Simulation summary

HfZrC in Pmn2_1, #31, point defect W_Hf, 1 out of 8
functional: DFT-r2SCAN
ΔE_sub: 0.89 eV

ordered Ga0.125Al0.875 in Cmmm, #65, point defect Zn_Ga, 1 out of 4
functional: SevenNet-l3i5 (machine-learned potential)
ΔE_sub: -0.08 eV